Relaxed structures from a DFT study of N on O's site next to Sn on Hf's site in HfO2 (P21/c); on the O site with 3 Hf at a mean 2.08 Å

They can include metastable forms, forms that only their symmetry keeps from distorting, and reference structures, such as a clean host or a free molecule. Many lattices were held, and may come from another functional. Learned potentials proposed many of the starting structures, and made any amorphous part.

A supercell with the defect (47 Hf, 1 N, 95 O and 1 Sn atoms, net moment 1 μB), relaxed in HSE06:
144
Lattice="-4.2489 10.3633 -5.2169 4.2489 10.3633 5.2169 11.0918 -5.1816 -5.2374" pbc="T T T"
Sn 7.766 5.298 -8.832
O 6.195 6.475 -7.991
O 6.66 3.831 -7.722
O 6.649 9.004 -7.734
O 8.482 0.884 -7.052
O 8.483 6.014 -6.961
O 3.371 6.056 -7.038
O 8.483 11.23 -7.045
Hf 5.074 4.965 -6.751
Hf 5.085 10.136 -6.764
Hf 7.313 2.367 -6.3
Hf 2.195 7.558 -6.31
Hf 7.314 7.552 -6.313
O 8.989 -1.683 -6.032
O 3.909 3.46 -6.026
O 9.03 3.451 -6.016
O 3.908 8.642 -6.028
O 9.024 8.642 -6.031
O -1.208 8.654 -6.008
O 10.738 -3.827 -5.477
O 10.853 1.257 -5.35
O 5.735 6.441 -5.358
O 10.852 11.641 -5.354
O 5.742 1.255 -5.338
O 0.63 6.435 -5.341
O 10.856 6.443 -5.337
O 0.615 11.62 -5.327
O 5.74 11.62 -5.349
O 6.215 3.926 -5.114
O 1.108 9.107 -5.108
O 6.217 9.107 -5.121
O 8.049 1.714 -4.42
O 2.936 6.9 -4.426
O 8.031 6.923 -4.408
N -2.214 12.011 -4.419
O 2.929 12.085 -4.423
O 8.045 12.084 -4.436
Hf 9.776 -2.399 -4.179
Hf 9.751 13.174 -4.154
Hf 4.653 2.801 -4.142
Hf 9.765 2.803 -4.144
Hf -0.449 7.975 -4.137
Hf 4.653 7.988 -4.146
Hf 9.759 7.995 -4.145
Hf -0.428 13.182 -4.128
Hf 4.651 13.168 -4.15
Hf 6.879 0.204 -3.698
Hf 11.982 0.208 -3.715
Hf 1.762 5.395 -3.701
Hf 6.873 5.398 -3.704
Hf 11.984 5.404 -3.708
Hf 1.762 10.576 -3.69
Hf 6.868 10.579 -3.709
Hf 11.981 10.588 -3.712
Hf 6.871 15.763 -3.708
O 8.592 -0.879 -3.424
O 3.473 4.302 -3.416
O 8.59 4.314 -3.425
O -1.602 9.438 -3.354
O 3.48 9.492 -3.418
O 8.59 9.503 -3.426
O 3.48 14.68 -3.423
O 8.583 14.666 -3.414
O 5.307 1.33 -2.725
O 10.426 1.324 -2.739
O 0.197 6.515 -2.726
O 5.306 6.515 -2.738
O 10.404 6.52 -2.737
O 0.208 11.7 -2.707
O 5.306 11.698 -2.74
O 10.414 11.703 -2.735
O 5.309 16.88 -2.733
O 5.783 -1.337 -2.503
O 5.784 3.842 -2.507
O 10.896 3.843 -2.513
O 0.653 3.863 -2.521
O 0.694 9.025 -2.489
O 5.786 9.028 -2.506
O 10.892 9.034 -2.513
O 0.676 14.218 -2.5
O 5.785 14.21 -2.509
O 2.498 0.872 -1.799
O 7.615 0.863 -1.814
O 7.607 6.043 -1.811
O 2.504 6.05 -1.818
O 12.702 6.055 -1.836
O 2.509 11.236 -1.807
O 7.612 11.237 -1.823
O 2.507 16.434 -1.82
Hf 4.218 -0.216 -1.528
Hf -0.904 4.969 -1.529
Hf 4.215 4.955 -1.53
Hf 9.331 4.967 -1.54
Hf -0.864 10.134 -1.49
Hf 4.22 10.145 -1.532
Hf 9.327 10.153 -1.54
Hf -0.894 15.33 -1.524
Hf 4.222 15.332 -1.541
Hf 1.294 2.373 -1.129
Hf 6.444 2.371 -1.094
Hf 11.558 2.374 -1.103
Hf 1.335 7.547 -1.084
Hf 6.438 7.553 -1.096
Hf 11.544 7.565 -1.097
Hf 1.329 12.739 -1.083
Hf 6.439 12.738 -1.097
Hf 1.333 17.927 -1.086
O 3.042 3.464 -0.795
O 8.162 3.453 -0.819
O 13.28 3.463 -0.821
O 3.048 8.639 -0.802
O 8.152 8.646 -0.815
O 3.041 13.834 -0.815
O 4.873 6.436 -0.12
O 9.978 6.438 -0.126
O 4.879 11.62 -0.137
O 0.246 3.932 0.105
O 5.37 3.929 0.102
O 10.469 3.927 0.097
O 0.246 9.104 0.12
O 5.352 9.106 0.112
O 10.456 9.107 0.101
O 0.235 14.301 0.111
O 5.355 14.29 0.096
O 0.226 19.534 0.141
O 2.075 6.886 0.801
O 7.181 6.907 0.79
O 12.285 6.902 0.782
O 2.07 12.088 0.796
O 7.184 12.077 0.792
O 2.07 17.263 0.791
Hf 3.782 7.992 1.087
Hf 8.897 7.99 1.071
Hf 3.783 13.179 1.065
Hf 6.012 5.407 1.515
Hf 6.009 10.574 1.512
O 2.593 4.268 1.818
O 2.608 9.499 1.8
O 7.723 9.489 1.809
O 2.599 14.674 1.802
O 4.451 11.696 2.447
O 4.439 6.512 2.491
O 4.915 9.031 2.73
Hf 3.343 10.18 3.693
